Simulation summary

According to r²SCAN, RhPd2Zn3 [P4/mmm] has a cell volume per atom of 14 Å³/atom.

According to r²SCAN, BaEuCu2P2 [P-3m1] has a cell volume per atom of 21 Å³/atom.

At the r²SCAN+U level, YMg30CoO32 [P4/mmm] shows a cell volume per atom of 10 Å³/atom.

At the r²SCAN+U level, BaSrCo2O6 [P-6m2] shows a cell volume per atom of 13 Å³/atom.

At the r²SCAN+U level, Cd2Cr3O8 [P-1] shows a cell volume per atom of 12 Å³/atom.

According to r²SCAN, CsLiPuO3 [P21/m] has a cell volume per atom of 18 Å³/atom.

According to r²SCAN+U+rVV10, TlMoBr5 [P-1] has a cell volume per atom of 30 Å³/atom.

At the r²SCAN level, LaRh2AsP [P4/nmm] shows a cell volume per atom of 18 Å³/atom.

At the r²SCAN+U level, Na2MnU2(C2O4)6·4H2O [P-1] shows a cell volume per atom of 11 Å³/atom.

According to r²SCAN+U+rVV10, ZnCoI4 [I41/a] has a cell volume per atom of 36 Å³/atom.

According to r²SCAN+rVV10, CsTl2SeF [P21/m] has a cell volume per atom of 31 Å³/atom.

According to r²SCAN+rVV10, La7RuBr12 [R-3] has a cell volume per atom of 35 Å³/atom.

At the r²SCAN+U level, Mg(VO)2(PO4)2 [C2/m] shows a cell volume per atom of 12 Å³/atom.

At the r²SCAN level, FeNi2RhN [P4/mmm] shows a cell volume per atom of 11 Å³/atom.

According to r²SCAN, ZrPd6Si4 [P-6m2] has a cell volume per atom of 15 Å³/atom.

According to r²SCAN+rVV10, POF [Pna21] has a cell volume per atom of 16 Å³/atom.

At the r²SCAN level, TiMo3 [Immm] shows a cell volume per atom of 16 Å³/atom.

According to r²SCAN, YSb3O9 [Cmcm] has a cell volume per atom of 13 Å³/atom.

According to r²SCAN+rVV10, FeNbS5 [P21/m] has a cell volume per atom of 19 Å³/atom.

According to r²SCAN, ZrRu3B [Pm-3m] has a cell volume per atom of 14 Å³/atom.

According to r²SCAN, Gd2TiMoO8 [I-4] has a cell volume per atom of 13 Å³/atom.

According to r²SCAN, Cs2Zn3O4 [Ibam] has a cell volume per atom of 17 Å³/atom.

At the r²SCAN level, NbP3O9 [Cc] shows a cell volume per atom of 14 Å³/atom.

According to r²SCAN+rVV10, Na3Bi3PaTe8 [R-3m] has a cell volume per atom of 34 Å³/atom.

At the r²SCAN+rVV10 level, K3UV2Se6 [C2/m] shows a cell volume per atom of 25 Å³/atom.

According to r²SCAN+rVV10, La2PtAs [Cmcm] has a cell volume per atom of 27 Å³/atom.

According to r²SCAN, V2FePt9 [P4/mmm] has a cell volume per atom of 15 Å³/atom.

According to r²SCAN, Sc5HfAu6 [Immm] has a cell volume per atom of 19 Å³/atom.

According to r²SCAN, YPt3Ga4 [P4/mmm] has a cell volume per atom of 18 Å³/atom.

At the r²SCAN level, Nb4AuC2 [Cmcm] shows a cell volume per atom of 14 Å³/atom.

At the r²SCAN level, LaNiCu2Al4 [R-3m] shows a cell volume per atom of 17 Å³/atom.

At the r²SCAN+rVV10 level, NaSrTaS4 [P21/m] shows a cell volume per atom of 25 Å³/atom.